{"formula": "GeS2 in non-crystalline form", "case": "reaction Ge-S + NH3 → Ge-NH2 + H-S of one molecule with one Ge-S bond, before gas exposure, at one 2.15 Å bond chosen for a low TS, where the attacked Ge is 3-fold coordinated by S and the leaving S is 2-fold coordinated by Ge with a bond angle of 105°", "xc": "r2SCAN+rVV10", "remark": "a learned potential made the glass", "attacked-Ge Bader charge [e]": 1.31, "Bader charge on the leaving S atom [e]": -0.62}
{"formula": "GeSe in non-crystalline form", "case": "reaction Ge-Ge + H2O → Ge-OH + H-Ge of one molecule with one Ge-Ge bond, transition state, at a typical 2.56 Å Ge–Ge bond, attacked Ge bonded to 1 Se and 2 Ge, leaving Ge to 1 Se and 3 Ge at 98°, 128° and 132° to the bond", "xc": "r2SCAN+rVV10", "remark": "a learned potential made the glass; the attacked bond doesn't fully break", "attacked-Ge Bader charge [e]": 0.70, "Bader charge on the leaving Ge atom [e]": 0.36, "QTAIM charge of the molecule's O atom [e]": -1.19, "Bader charge on the transferred H atom [e]": 0.14}
{"formula": "GeO2 in non-crystalline form", "case": "reaction Ge-O + HBr → Ge-Br + H-O of one molecule with one Ge-O bond, with the molecule sitting beside a single 1.74 Å bond picked because its product lies low, unreacted, with 4 O on the attacked Ge and 2 Ge on the leaving O at 136° to the bond", "xc": "r2SCAN+rVV10", "remark": "a learned potential made the glass", "attacked-Ge Bader charge [e]": 2.49, "Bader charge on the leaving O atom [e]": -1.26, "QTAIM charge of the molecule's Br atom [e]": -0.15, "Bader charge on the transferred H atom [e]": 0.17}